{"compound": "trigonal Li14N6O3P2", "space_group": "P-3", "system": "neutral nitrogen vacancy defect, 25-atom host supercell", "method": "r2SCAN+rVV10", "net spin moment of the cell [μB]": 1, "largest spin moment on one atom [μB]": 0.066}
{"compound": "M-YTaO4", "space_group": "C2/c", "system": "Ga substituting for Ta, 1 in 4", "method": "DFT (r2SCAN)", "net spin moment of the cell [μB]": 2, "largest spin moment on one atom [μB]": 0.684}
{"compound": "monoclinic CaF5Ti", "space_group": "C2/c", "system": "sulfur on the fluorine site (site 1 of 3), 1/20 substitution", "method": "DFT-PBEsol", "net spin moment of the cell [μB]": 3, "largest spin moment on one atom [μB]": 0.658}
{"compound": "Ni3AuC", "space_group": "Pm-3m", "system": "Ga substituting for Au, 1 in 8", "method": "DFT-PBEsol", "remark": "doubtful", "net spin moment of the cell [μB]": 0.000}
{"compound": "monoclinic HfO2", "space_group": "P21/c", "system": "cadmium on the hafnium site, 25% Cd doping", "method": "PBEsol+SOC", "net spin moment of the cell [μB]": 1.997, "largest spin moment on one atom [μB]": 0.417, "largest orbital moment on one atom, in size [μB]": 0.011}
{"compound": "1T-HfS2", "space_group": "P-3m1", "system": "germanium on the sulfur site, 5.56% Ge doping", "method": "r2SCAN+D3(BJ)+SOC", "remark": "doubtful: the moment doesn't fit the electron count, so bands are partly filled on this k-mesh", "net spin moment of the cell [μB]": 1.886, "largest spin moment on one atom [μB]": 0.521, "largest orbital moment on one atom, in size [μB]": 0.005}
{"compound": "Mn2NbS6", "system": "arsenic on the sulfur site (next to 1 Mn and 2 Nb) in a sheet, 1/18 substitution", "method": "MS-B86bl", "remark": "doubtful", "net spin moment of the cell [μB]": 16.49}
{"compound": "Ba3Ru2O7", "space_group": "I4/mmm", "system": "neutral Ba vacancy (12-fold site), 24-atom cell", "method": "hybrid DFT (HSE06)", "remark": "doubtful", "net spin moment of the cell [μB]": 10.08}
{"compound": "Na2TaBiO6", "space_group": "R3", "system": "Ti substituting for Bi, 1 in 4", "method": "r2SCAN+rVV10", "net spin moment of the cell [μB]": 1, "largest spin moment on one atom [μB]": 0.117}
{"compound": "SiC", "space_group": "P3m1", "system": "Re substituting for Si (site 1 of 5), 1 in 20", "method": "DFT-PBEsol", "remark": "doubtful: the moment doesn't fit the electron count, so bands are partly filled on this k-mesh", "net spin moment of the cell [μB]": 0.752, "largest spin moment on one atom [μB]": 0.528}
{"compound": "cubic O4SrY2", "space_group": "Fd-3m", "system": "calcium on the yttrium site, 1/8 substitution", "method": "r2SCAN-L", "net spin moment of the cell [μB]": 0.920, "largest spin moment on one atom [μB]": 0.094}
{"compound": "orthorhombic AuHS", "space_group": "Aem2", "system": "neutral antisite sulfur on the gold sublattice, 48-atom host supercell", "method": "r2SCAN+D4", "remark": "doubtful", "net spin moment of the cell [μB]": 0.177, "largest spin moment on one atom [μB]": 0.060}